{"formula": "a-GaZnO (Ga:Zn = 2:1)", "case": "Ga atom (bonded to 4 O; 2.51 Å from the defect) at an O vacancy holding two H (charge +2; as one H on metal and a hydroxyl; the missing O was bonded to 2 Ga and 1 Zn; nearest metals Ga at 1.7 Å, Zn at 2.0 Å, Ga at 2.5 Å, Zn at 2.9 Å and Ga at 3.1 Å)", "xc": "r2SCAN", "remark": "such values missed their lab check; a learned potential made the glass; includes a lasting rearrangement of the glass", "⁷¹Ga NMR quadrupolar coupling parameter C_Q [MHz]": 24.0, "asymmetry parameter η of the electric field gradient tensor": 0.74}
{"formula": "bare (0001) surface of θ-TaN ending in an Ta layer", "case": "ordered monolayer of the amine C12H27N (R-NH2 → RNH2*, R = dodecyl), 3.84 molecules/nm², 2 per cell", "xc": "optB88-vdW on rev-vdW-DF2 geometries", "remark": "not checked against measurements; noisy by about 0.05 eV", "surface work function prior to functionalisation [eV]": 5.26}
{"formula": "wurtzite gallium nitride", "sg": "P63mc, #186", "case": "Be-on-Ga substitution neighboring a Be-on-Ga substitution, charge -1, Cs symmetry, local vibrational mode: the 2nd highest of 9", "xc": "HSE06 at r2SCAN's lattice", "remark": "may lie within the host's longitudinal optical band", "harmonic vibrational wavenumber [cm-1]": 776}
{"formula": "gaseous Sn(tBu)", "case": "name: (tert-butyl)tin", "xc": "binary-encounter-Bethe (BEB) theory on Hartree-Fock orbitals with an ωB97M-V threshold", "remark": "this method missed its lab check", "maximum of the total ionization cross section σ_ion(E) for electron collisions [Å²]": 15.7}
{"formula": "baddeleyite-type hafnium oxide", "case": "Nb-on-Hf substitution neighboring a Si-on-Hf substitution, total magnetic moment 1 μB for q = -2 and 2 μB for q = -3", "xc": "HISS", "remark": "may be a broken-symmetry spin state; the pair isn't bound at some charges; such barriers missed their lab check, and real ones can be far lower", "classical electron capture barrier at charge -2 from the configuration coordinate diagram [eV]": 0.10, "Marcus barrier for electron capture in charge state -2 [eV]": 0.10}
{"formula": "4H-SiC(000-1), with one H on each top C atom", "case": "etch step (*Si)3CH + H2O(g) → (*Si)2CH2 + *Si(OH) (H2O breaking the C-Si back bond), 0.98 nm² cell", "xc": "HSE06-D3(BJ)//r2SCAN+rVV10", "remark": "not checked against measurements; on the hexagonally stacked one of this polytype's two terraces", "E_ads of the reactant (negative if bound) [eV]": -0.16}
{"formula": "Ti on Mo's site in free-standing monolayer MoSSe (Janus 2H)", "xc": "HSE06", "remark": "such values missed their lab check", "(0/-) charge transition level above the VBM [eV]": 0.89, "(0/-) charge transition level below the CBM [eV]": 1.21, "vacuum-aligned ε(0/-1) [eV]": -5.17, "(-/2-) charge transition level above the VBM [eV]": 1.78, "(-/2-) charge transition level below the CBM [eV]": 0.33, "vacuum-aligned ε(-1/-2) [eV]": -4.29}
{"formula": "bare wurtzite ZnO(10-10)", "case": "surface Zn atom (bonded to 3 O, and to F of the adsorbate; 0.1 Å above the adsorbate-free surface's top heavy atom; Zn-O 1.96 to 2.09 Å, Zn-adsorbate F 1.90 Å) beside reacted NF3 (split into FN (on O) and 2 × F (on Zn)), coverage 0.75 per nm²", "xc": "HSE06 ΔSCF on r2SCAN+rVV10 geometries", "remark": "its lab check passed, but had no case like this; other products may be lower", "Zn 2p3/2 BE shift from the substrate signal [eV]": 0.79}